Within DFT-PBE, V<sub>12</sub>SnGeSi<sub>2</sub> (space group Fm-3, #202) is found to have a ΔE<sub>f</sub> of -0.33 eV atom⁻¹.
Within DFT-PBE, VWN<sub>2</sub> (space group Imm2, #44) is found to have a ΔE<sub>f</sub> of -0.73 eV atom⁻¹.
As measured, InP (F-43m) has a formation enthalpy of -88.7 kJ/mol (298 K). zinc-blende InP (space group F-43m) was studied in LAK (remark: doubtful: it includes the strain energy of another functional's geometry), where its ΔE<sub>f</sub> equals -0.47 eV atom⁻¹.
Sc<sub>2</sub>GaAl<sub>3</sub>N<sub>6</sub> (space group C2/m, #12) was studied in DFT-PBE, where its ΔE<sub>f</sub> equals -1.16 eV atom⁻¹.
Sc<sub>2</sub>Zn<sub>2</sub>AlInO<sub>8</sub> (space group Cm, #8) was studied in SevenNet-l3i5 (machine-learned potential), where its ΔE<sub>f</sub> equals -2.34 eV atom⁻¹.
LiGaSe2 (space group R3m) was studied in DFT-PBE, where its ΔE<sub>f</sub> equals -0.82 eV atom⁻¹.
Within PET-MAD-S 1.6 (machine-learned potential), Ge3Sn3P8 (space group P-6) is found to have a ΔE<sub>f</sub> of 0.08 eV atom⁻¹.
Within MACE-MPA-0 (machine-learned potential), Al<sub>5</sub>Ga<sub>3</sub>N<sub>8</sub> (space group P-4, #81) is found to have a ΔE<sub>f</sub> of -1.11 eV atom⁻¹.
Within PBEsol+D3(BJ), MgBC (space group P-6m2, #187) (remark: doubtful: it includes the strain energy of another functional's geometry) is found to have a ΔE<sub>f</sub> of -0.06 eV atom⁻¹.
Cu<sub>2</sub>InAl<sub>3</sub> (space group Fmm2, #42) was studied in DFT-PBEsol, where its ΔE<sub>f</sub> equals -0.09 eV atom⁻¹.
Within DFT-PBEsol, Fe2CoRh (space group Fm-3m) is found to have a ΔE<sub>f</sub> of 0.03 eV atom⁻¹.
PbSbS2Br (space group C2/m) was studied in LAK (remark: doubtful: it includes the strain energy of another functional's geometry), where its ΔE<sub>f</sub> equals -0.70 eV atom⁻¹.
Experiment gives Ga2O3 (C2/m) a formation enthalpy of -256 kcal/mol. Within DFT-PBE, α-gallium(III) oxide (remark: doubtful: it includes the strain energy of another functional's geometry) is found to have a ΔE<sub>f</sub> of -1.86 eV atom⁻¹.
Within MACE-MPA-0+D3(BJ) (machine-learned potential), a sheet of Ti<sub>2</sub>Sn<sub>3</sub>S<sub>10</sub> (space group C2/m, #12) (1 layer) is found to have a ΔE<sub>f</sub> of -0.76 eV atom⁻¹.
Within PET-OMAD-S (machine-learned potential), Ta3Ge5Si (space group C2) is found to have a ΔE<sub>f</sub> of -0.36 eV atom⁻¹.
Within DFT (LDA), CdIrO<sub>3</sub> (space group Cmcm, #63) (remark: doubtful: it includes the strain energy of another functional's geometry) is found to have a ΔE<sub>f</sub> of -1.04 eV atom⁻¹.